DFT results

transition-state theory on HSE06-D3(BJ)//r2SCAN+rVV10 gives the etch step (*Ge)(*GeH)(*Si)Si(OH) + HF(g) + H2O(g) → (*Ge)(*GeH)SiF(OH) + *SiH + H2O(g) (HF breaking the Si-Si back bond, with H2O as the proton's relay) on Si0.5Ge0.5(100), with OH on each dimer's Si and H on its Ge, on alternate sides of the row (at the Si that starts bonded to O at 1.66, Si at 2.36, Ge at 2.40 and Ge at 2.47 Å, whose 2.36 Å bond breaks, 1.22 nm² cell) (remark: r2SCAN+rVV10 missed its lab check on barriers; one random arrangement of the alloy; other bonds change too) a common logarithm of the rate coefficient in s⁻¹ for crossing the barrier from the adsorbed state at 25 °C of -15.4, a common logarithm of the rate coefficient in s⁻¹ for crossing the barrier from the adsorbed state at 250 °C of -3.6 and a common logarithm of the rate coefficient in s⁻¹ for crossing the barrier from the adsorbed state at 600 °C of 2.7. transition-state theory on HSE06-D3(BJ)//r2SCAN+rVV10 with a ωB97M-V cluster correction gives the reaction SiHCl3(g) → SiHCl2* + Cl* (dissociative adsorption) at the two atoms of one dimer (bare Si and bare Si) on otherwise Cl-covered Si(001)-2×1 (2.36 nm² cell) (remark: r2SCAN+rVV10 missed its lab check on barriers) a log10 of the rate coefficient in s⁻¹ for crossing the barrier out of the adsorbed state at 800 °C of 10.2 and a log10 of the rate coefficient in s⁻¹ for crossing the barrier out of the adsorbed state at 1000 °C of 10.5. transition-state theory on HSE06-D3(BJ)//r2SCAN+rVV10 with a ωB97M-V cluster correction predicts that the etch step (*O)SiF3 + HF(g) + HF(g) → *OH + HF(g) + SiF4(g) (HF breaking the last Si-O back bond, with a second HF as the proton's relay; once the site has reacted with 2 HF) on α-cristobalite SiO₂(101) slab terminated with F at an areal density of 4.9 nm⁻² (computational cell spanning 1.63 nm² in the surface plane) (remark: r2SCAN+rVV10 missed its lab check on barriers; a lower adsorbed state, with the proton already passed, may exist) has a common logarithm of the rate coefficient in s⁻¹ for crossing the barrier from the adsorbed state at 25 °C of -10.4, a common logarithm of the rate coefficient in s⁻¹ for crossing the barrier from the adsorbed state at 250 °C of -0.9 and a common logarithm of the rate coefficient in s⁻¹ for crossing the barrier from the adsorbed state at 600 °C of 4.1. transition-state theory on rev-vdW-DF2//r2SCAN+rVV10 predicts that the reaction MoF6 → MoF5* + F* (dissociative adsorption) on Ir(111) clean surface (cell cross-section 1.02 nm² parallel to the surface) (remark: r2SCAN+rVV10 missed its lab check on barriers; a lower path may exist; other bonds change too) has a log10 of the rate coefficient in s⁻¹ for crossing the barrier out of the adsorbed state at 300 °C of 8.0 and a log10 of the rate coefficient in s⁻¹ for crossing the barrier out of the adsorbed state at 400 °C of 8.6. transition-state theory on HSE06-D3(BJ)//r2SCAN+rVV10 gives the etch step *ZrF4 + *O + HF(g) + HF(g) → *ZrF4-F + *O-H + HF(g) (HF splitting its H-F bond over ZrF4 and O, with a second HF as the proton's relay) on fluorinated monoclinic ZrO2(-111), with 18.0 F per nm² (at a site with one Zr that starts bonded to O at 1.97, O at 1.99, O at 2.24, F at 2.02, F at 2.07, F at 2.16 and F at 2.36 Å, 1.33 nm² cell) (remark: not checked against measurements; the products lie above the transition state; the surface is metastable, as it has a lower form) a common logarithm of the rate coefficient in s⁻¹ for crossing the barrier from the adsorbed state at 25 °C of -8.6, a common logarithm of the rate coefficient in s⁻¹ for crossing the barrier from the adsorbed state at 250 °C of 0.3 and a common logarithm of the rate coefficient in s⁻¹ for crossing the barrier from the adsorbed state at 600 °C of 5.0. transition-state theory on rev-vdW-DF2//r2SCAN+rVV10 predicts that the reaction CH3* + H* → CH4(g) (recombinative desorption) at a threefold atom at the trench's edge and the dimer atom that it bears (Ga-CH3 and As-H) on otherwise clean GaAs(001)-β2(2×4) surface (cell cross-section 2.55 nm² parallel to the surface) (remark: r2SCAN+rVV10 missed its lab check on barriers; a higher saddle may lie on the way; the surface rearranged as it relaxed) has a log10(k/s⁻¹) at 400 °C of 1.5, a log10(k/s⁻¹) at 550 °C of 3.7 and a log10(k/s⁻¹) at 700 °C of 5.2. transition-state theory on HSE06-D3(BJ)//r2SCAN+rVV10 gives the reaction Cl* + H* → HCl(g) (recombinative desorption) at neighbouring atoms of two dimers in one row (Si-Cl and C-H) on otherwise H-covered Si(001) with a (2×1) reconstruction (cell cross-section 2.36 nm² parallel to the surface) (remark: r2SCAN+rVV10 missed its lab check on barriers; a higher saddle may lie on the way; a lower path may exist; other bonds change too; the products lie above the transition state; the saddle may be that of another motion; the surface rearranged as it relaxed) a log10(k/s⁻¹) at 400 °C of -10.2, a log10(k/s⁻¹) at 600 °C of -4.3, a log10(k/s⁻¹) at 800 °C of -0.6 and a log10(k/s⁻¹) at 1000 °C of 1.9. transition-state theory on r2SCAN+rVV10 predicts that the reaction O-H* + O-GaMe2* → (O)2GaMe* + CH4 (later ligand exchange; following O-H* + GaMe3 → O-GaMe2* + CH4; the grafted Ga is bonded to one O and one OH of the surface) on hydroxyl-covered α-Al₂O₃(0001) surface bearing 15.3 bridging OH groups nm⁻² (cell cross-section 1.37 nm² parallel to the surface) (remark: this method missed its lab check on barriers) has a log10(k/s⁻¹) at 100 °C of -2.8, a log10(k/s⁻¹) at 200 °C of 0.7, a log10(k/s⁻¹) at 300 °C of 2.9 and a log10(k/s⁻¹) at 400 °C of 4.4. transition-state theory on RPBE//r2SCAN+rVV10 gives the reaction HfCl4 → HfCl3* + Cl* (dissociative adsorption) on bare rutile SnO2(110) (cell cross-section 1.29 nm² parallel to the surface) (remark: r2SCAN+rVV10 missed its lab check on barriers; sensitive to the slab's thickness; the saddle may be that of another motion) a log10 of the rate coefficient in s⁻¹ for crossing the barrier out of the adsorbed state at 100 °C of 11.9. transition-state theory on r2SCAN+rVV10 predicts that the reaction O-H* + O-MoO2Cl* → (O)2MoO2* + HCl (later ligand exchange; following O-H* + MoO2Cl2 → O-MoO2Cl* + HCl; the grafted Mo is bonded to one O and one OH of the surface) on amorphous InGaZnO₄ with an areal OH density of 6.9 groups/nm² (cell cross-section 1.16 nm² parallel to the surface) (remark: this method missed its lab check on barriers; one patch of a glass that a learned potential made; the products lie above the transition state) has a log10(k/s⁻¹) at 100 °C of 4.6, a log10(k/s⁻¹) at 200 °C of 6.2, a log10(k/s⁻¹) at 300 °C of 7.3 and a log10(k/s⁻¹) at 400 °C of 8.0. transition-state theory on r2SCAN+rVV10 predicts that the reaction O-H* + O-Hf(OH)3* → (O)2Hf(OH)2* + H2O (condensation; following O-H* + HfCl4 → O-HfCl3* + HCl and then O-HfCl3* + H2O → O-HfCl2(OH)* + HCl and then O-HfCl2(OH)* + H2O → O-HfCl(OH)2* + HCl and then O-HfCl(OH)2* + H2O → O-Hf(OH)3* + HCl; the grafted Hf is bonded to two O and one OH of the surface) on hydroxylated m-HfO₂(1̄11) with 2.3 terminal and 2.3 bridging OH groups per nm² (cell cross-section 1.31 nm² parallel to the surface) (remark: not checked against measurements; the products lie above the transition state) has a log10(k/s⁻¹) at 100 °C of 1.6, a log10(k/s⁻¹) at 200 °C of 3.9, a log10(k/s⁻¹) at 300 °C of 5.5 and a log10(k/s⁻¹) at 400 °C of 6.6. transition-state theory on HSE06-D3(BJ)//r2SCAN+rVV10 predicts that the reaction Mg (adatom) + Ga (top layer) → Mg (top layer) + Ga (adatom) (an adatom's exchange into the top layer) on clean (110) face of GaSb (cell cross-section 1.58 nm² parallel to the surface) (remark: not checked against measurements) has a log10(k/s⁻¹) at 400 °C of 7.4, a log10(k/s⁻¹) at 550 °C of 8.4 and a log10(k/s⁻¹) at 700 °C of 9.1. transition-state theory on RPBE//r2SCAN+rVV10 predicts that the etch step *RuO2Cl + *Cl → RuO2Cl2(g) (the Ru is an adatom, and takes Cl from the terrace) on Ru(0001) with 6.0 Cl per nm² on its terrace (1.01 nm² cell) (remark: not checked against measurements; its electronic state is in doubt; the products lie above the transition state; the saddle may be that of another motion) has a log10(k/s⁻¹) for barrier crossing at 25 °C of 11.8, a log10(k/s⁻¹) for barrier crossing at 250 °C of 12.0 and a log10(k/s⁻¹) for barrier crossing at 600 °C of 12.2. transition-state theory on r2SCAN+rVV10 gives the reaction H* + H* → H2(g) (recombinative desorption) at two bonded surface atoms (Ga-H and N-H) on otherwise clean GaN(10-10), strained by −3.0% in its plane (1.24 nm² cell) (remark: this method missed its lab check on barriers) a log10(k/s⁻¹) at 700 °C of 0.7, a log10(k/s⁻¹) at 900 °C of 2.9 and a log10(k/s⁻¹) at 1100 °C of 4.5. transition-state theory on ωB97M-V//r2SCAN+rVV10 gives the etch step HCl(g) → Cl (on 1 Ti) + H (on 1 O) (HCl splitting its H-Cl bond, starting over Ti and O) on clean anatase TiO₂ (101) slab (simulation cell with a 1.16 nm² cross-section parallel to the surface) (remark: not checked against measurements) a log10 of the unimolecular rate constant in s⁻¹ at 25 °C, adsorbed state to transition state of 11.1, a log10 of the unimolecular rate constant in s⁻¹ at 250 °C, adsorbed state to transition state of 11.6 and a log10 of the unimolecular rate constant in s⁻¹ at 600 °C, adsorbed state to transition state of 11.9. transition-state theory on HSE06-D3(BJ)//r2SCAN+rVV10 gives the reaction N-Hf(C5H5)(NMe2)2* + N2H4 → N-Hf(C5H5)(NMe2)(NHNH2)* + HNMe2 (co-reactant's ligand exchange; following N-H* + HfCp(NMe2)3 → N-Hf(C5H5)(NMe2)2* + HNMe2; the grafted Hf is bonded to one NH of the surface) on β-Si₃N₄(0001) terminated with 6.0 NH₂ and 6.0 NH groups per nm² (cell cross-section 1.50 nm² parallel to the surface) (remark: r2SCAN+rVV10 missed its lab check on barriers) a log10 of the rate coefficient in s⁻¹ for crossing the barrier out of the adsorbed state at 300 °C of 4.8 and a log10 of the rate coefficient in s⁻¹ for crossing the barrier out of the adsorbed state at 400 °C of 5.9. transition-state theory on r2SCAN+rVV10 gives the reaction C5H5* + H* → CpH (ligand's removal by adsorbed hydrogen; following CpH → C5H5* + H*) on bare Rh(111) (0.99 nm² cell) (remark: not checked against measurements; r2SCAN+rVV10's magnetism here may be an artefact; the products lie above the transition state) a log10(k/s⁻¹) at 100 °C of 0.0, a log10(k/s⁻¹) at 200 °C of 2.8, a log10(k/s⁻¹) at 300 °C of 4.6 and a log10(k/s⁻¹) at 400 °C of 5.9. transition-state theory on r2SCAN+rVV10 predicts that the reaction H* + H* → H2(g) (recombinative desorption) at neighbouring atoms of two dimers in one row (Ge-H and Ge-H) on H-covered Ge(001)-2×1, with one P atom as the first atom's partner in its dimer (no H on P, 2.56 nm² cell) (remark: this method missed its lab check on barriers) has a log10(k/s⁻¹) at 300 °C of -0.6, a log10(k/s⁻¹) at 400 °C of 1.4 and a log10(k/s⁻¹) at 500 °C of 3.0.